Computed values

At the PET-OMAD-S (machine-learned potential) level, PdNiSi4 (palladium nickel silicide) (space group #166) shows an average volume per atom of 14 A^3/atom.

At the MS-PBEl level, Cs2AgIrCl6 (space group P-3m1) shows an average volume per atom of 34 A^3/atom.

According to PET-MAD-S 1.6 (machine-learned potential), BaLu2As2 (space group I4/mmm) has an average volume per atom of 29 A^3/atom.

According to DFT-HSE06, ScInSe2 (space group Cm) has an average volume per atom of 26 A^3/atom.

At the PET-MAD-S 1.6 (machine-learned potential) level, Sc5Nb2O12 (scandium niobium oxide) (space group #12) (-1% biaxial strain parallel to (100)) shows an average volume per atom of 12 A^3/atom.

At the HSEsol level, SrCuP (strontium copper phosphide) (space group #194) shows an average volume per atom of 20 A^3/atom.

According to DFT-r2SCAN, Cd2HgZnS3Se (space group #6) has an average volume per atom of 25 A^3/atom.

At the DFT (LDA) level, In2Al4P3As3 (space group #156) shows an average volume per atom of 23 A^3/atom.